Simulation summary

Task: estimate the r2SCAN shifted to the HSE06 gap + spin-orbit coupling result for Li3Mg5GeBi3 [R3m].
Answer: calculated absorption edge offset above Eg 0.45 eV, direct absorption onset at α = 10 μm⁻¹ 1.93 eV, coefficient of direct absorption for 589 nm light 15 per μm and theoretical maximum power conversion efficiency of a 0.5 μm thick solar cell from direct absorption 10.4 %

Task: estimate the HSE06 result for monoclinic C5H5NCl2 [P2_1/m].
Answer: calculated E_gap 4.0 eV

Task: estimate the HSE06 result for orthorhombic AuBaF [Cmcm].
Answer: calculated E_gap 0.0 eV

Task: estimate the r2SCAN result for tetragonal RhYCa2Sr [P4/mmm].
Answer: optical absorption per unit volume of a small spherical particle in water between 400 and 700 nm 35 μm²/μm³ and optical absorption per unit volume of a small spherical particle in water between 700 and 1350 nm 7.8 μm²/μm³

Q: What does r2SCAN give for LaNiNb2N4 [Cmcm]?
A: The Nb 4d PDOS per atom integrated over occupied states is 3.2, the Nb 4d-band center vs. EF (occupied states) is -4.51 eV, the N 2p PDOS per atom integrated over occupied states is 4.1 and the N 2p-band center vs. EF (occupied states) is -4.92 eV.

Q: What does r2SCAN give for trigonal Hf4Ge2CN [P-3m1] (remark: metallic, and in good metals electrons carry most of the heat)?
A: The Pugh ratio (K/G) is 1.75, the longitudinal sound velocity is 5.06 km s⁻¹, the S-wave velocity VS is 2.88 km s⁻¹, the Debye sound velocity vD is 3.20 km s⁻¹, the Debye temperature (ΘD) is 382 K and the minimum lattice thermal conductivity is 0.97 W m-1 K-1.

Task: estimate the r2SCAN result for LaPdCd2 [Cmcm].
Answer: optical absorption per unit volume of a small spherical particle in water between 400 and 700 nm 16 μm²/μm³ and optical absorption per unit volume of a small spherical particle in water between 700 and 1350 nm 6.1 μm²/μm³

Q: What does r2SCAN+rVV10 give for trigonal Sn2Bi2Te5 [P-3m1]?
A: The energy spacing of the two uppermost valence bands is 0.29 eV.

Q: What does r2SCAN give for orthorhombic In2PdMg4 [Cmmm]?
A: The reflection dip wavelength λ_dip is 620 nm and the dip reflectivity R_dip is 65 %.

Q: What does r2SCAN give for orthorhombic Ir4RhW [Cmmm]?
A: The nearest-neighbour bond length d(W–Ir) is 2.66 Å, the nearest-neighbour bond length d(Rh–Ir) is 2.67 Å and the Ir–Ir nearest-neighbor distance is 2.71 Å.

Q: What does r2SCAN give for orthorhombic Pt2Mg2Y [Cmc2_1]?
A: The Vzz at the Y nucleus is 8.18 ×10²¹ V/m² and the (Vxx − Vyy)/Vzz at the Y site is 0.17.

Q: What does r2SCAN give for tetragonal YAsS [I4/mmm]?
A: The interband ε2 at 3 eV is 6.1 and the interband ε2 at 5 eV is 9.5.

Task: estimate the r2SCAN result for orthorhombic CuPd6V2 [Fmmm].
Answer: average atomic basin volume of vanadium from Bader analysis 9.8 Å³, average atomic basin volume of palladium from Bader analysis 16.2 Å³ and average atomic basin volume of copper from Bader analysis 11.3 Å³

Task: estimate the r2SCAN result for chalcopyrite BeSnAs2 [I-42d].
Answer: Sn 5s PDOS per atom integrated over occupied states 1.3, centre of gravity of the occupied Sn 5s states with respect to the top of the valence band -7.82 eV, Sn 5p PDOS per atom integrated over occupied states 2.2, As 4s PDOS per atom integrated over occupied states 1.4, centre of gravity of the occupied As 4s states with respect to the top of the valence band -11.02 eV and As 4p PDOS per atom integrated over occupied states 3.6

Q: What does r2SCAN give for orthorhombic Al4Pd2HfSc [Amm2]?
A: The bandwidth of hyperbolic dispersion is 0.00 eV and the mean imaginary dielectric constant ε₂ due to interband transitions at wavelengths of 800 to 2500 nm is 31.

Task: estimate the r2SCAN result for BaPtAg2 [R3m].
Answer: reflection dip wavelength λ_dip 520 nm and dip reflectivity R_dip 41 %

Q: What does r2SCAN give for HfAgZn14 [Amm2]?
A: The optical absorption per unit volume of a small spherical particle in water between 400 and 700 nm is 8.2 μm²/μm³ and the optical absorption per unit volume of a small spherical particle in water between 700 and 1350 nm is 2.7 μm²/μm³.

Q: What does r2SCAN give for Pd2AgSi4 [R-3m]?
A: The interband ε2 at 0.5 eV is 35, the interband ε2 at 0.75 eV is 24, the interband ε2 at 1 eV is 21, the interband ε2 at 1.25 eV is 23, the interband ε2 at 1.5 eV is 23 and the interband ε2 at 2 eV is 16.

Q: What does r2SCAN give for ScZrFeGe2 [C2/m]?
A: The ΔEf is -0.7 eV/atom.

Q: What does r2SCAN+rVV10 give for triclinic C18H24CuN2O12 [P-1]?
A: The μ_Cu is 0.70 Bohr magnetons.

Task: estimate the r2SCAN result for tetragonal OsTlO4 [I4_1/a].
Answer: Vzz at the Tl nucleus 1.88 ×10²¹ V/m², (Vxx − Vyy)/Vzz at the Tl site 0.00, Vzz at the O nucleus 6.85 ×10²¹ V/m², (Vxx − Vyy)/Vzz at the O site 0.80, unsigned quadrupole coupling constant (QCC) of O 4.24 MHz and highest-frequency O NQR line 1.16 MHz

Q: What does r2SCAN give for orthorhombic Zn2PtSr [Cmcm]?
A: The average volume per atom is 22 Å3/atom.

Task: estimate the r2SCAN result for monoclinic Pd2Ni2Ti2ZrAs4 [Pm].
Answer: elastic stiffness C44 69.8 GPa, elastic stiffness C55 50.6 GPa, elastic stiffness C66 69.5 GPa, elastic stiffness C15 1.7 GPa, elastic stiffness C25 2.7 GPa and elastic stiffness C35 2.9 GPa

Q: What does r2SCAN give for Sr7Y6SeF30 [R-3]?
A: The elastic stiffness C15 is -4.1 GPa.